Task: estimate the r2SCAN+U result for V3O7 [C2/c].
Answer: calculated band gap Eg 0.8 eV

Q: What does r2SCAN+rVV10 give for monoclinic Cs5RbIn2Bi2As2 [C2/m, No. 12] (temperature: 300)?
A: The maximum directional lattice thermal conductivity at 300 K from the Boltzmann transport equation with r2SCAN is 0.38 W/mK, the r2SCAN-BTE orientationally averaged lattice thermal conductivity at 300 K in the isotopically pure limit is 0.26 W/mK, the Γ_4ph/Γ_total of heat-carrying phonons at 300 K (r2SCAN, BTE) is 18.2 %, the r2SCAN BTE mean free path Λ50 at 50% thermal conductivity accumulation at 300 K is 6.1 nm, the lattice thermal conductivity along the a axis at 300 K from the Boltzmann transport equation with r2SCAN is 0.18 W/mK and the lattice thermal conductivity along the b axis at 300 K (BTE, r2SCAN) is 0.38 W/mK.

Q: What does r2SCAN+rVV10 give for the (0001) surface of Sc2Te2Se [R-3m]?
A: The specific surface energy is 0.2 J/m^2.

Task: estimate the Boltzmann equation in PET-MAD, on a structure that the potential relaxed and DFT didn't result for tetragonal LiMg2AlS4 [I-42m, No. 121] (temperature: 300).
Answer: average lattice thermal conductivity at 300 K from the Boltzmann transport equation with a machine-learned potential 19.23 W/mK, highest principal lattice thermal conductivity at 300 K from the Peierls–Boltzmann equation with a machine-learned force field 21.47 W/mK, min. principal κL (300 K, BTE, MLIP) 18.11 W/mK, κL,max/κL,min at 300 K (MLIP, BTE) 1.19, Tr(κL)/3 of the isotope-pure crystal at 300 K from the phonon Boltzmann equation with an ML interatomic potential 19.67 W/mK and phonon ⟨Γ/ω⟩ at 300 K (MLIP, BTE) 0.78 %

Q: What does DFT (r2SCAN) give for cubic NiCuGaAl [F-43m, No. 216]?
A: The ΔHf is -0.3 eV/atom.

Task: estimate the DFT (r2SCAN) result for CaYMgSi2 [Pnma].
Answer: ΔHf -0.6 eV/atom

Task: estimate the AMSET without the carriers' screening of phonons (r2SCAN's bands fitted to HSE06's, with spin-orbit coupling) result for monoclinic LiCuAsP3 [P21, No. 4] (temperature: 600, bands: hse06, carriers: holes, doping: 19).
Answer: AMSET hole drift mobility at T = 600 K 103 cm²/Vs, AMSET hole mobility along the second-best axis at 600 K 127 cm²/Vs, ratio of POP to total scattering rate for holes in the pristine crystal at T = 600 K 65 %, hole POP scattering rate at 600 K (undoped crystal) 16.6 per ps, μp from AMSET at 600 K and 10¹⁹ holes/cm³ 58 cm²/Vs and hole conductivity σp from AMSET (10¹⁹ holes/cm³, 600 K) 94 S/cm

Task: estimate the DFT (r2SCAN) result for orthorhombic ScNiGa2 [Cmcm, No. 63].
Answer: elastic shear modulus 69 GPa and Young's modulus 174 GPa

Q: What does DFT (r2SCAN) give for tetragonal CuBe4 [I4/m, No. 87] (spin-orbit: if heavy)?
A: The r2SCAN square-wire resistivity ρ (w = 8 nm, T = 300 K, any SOC correction included) is 14.4 μΩ-cm.

Task: estimate the HSE06 with independent particles result for rhombohedral MgPdO3 [R-3, No. 148] (wavelength: 193).
Answer: absorption coefficient α at λ = 193 nm from the HSE06 band structure 138.11 per μm, electronic contribution to the relative permittivity from HSE06 bands at the independent-particle level 5.90 and HSE06 Abbe number 10.9

Task: estimate the vdW-DF-cx result for CdI2-type iridium ditelluride.
Answer: magnetization M 0.0 μ_B/atom

Q: What does DFT (r2SCAN) give for cubic V3Co2PN [Fd-3m, No. 227]?
A: The largest site-resolved magnetic moment is 1.21 μ_B, the magnetic polarization J is 0.63 T, the absolute value of the spin polarization at EF is 82 % and the energetic preference for ferromagnetism over the lowest-lying alternative ordering is 48 meV per magnetic atom.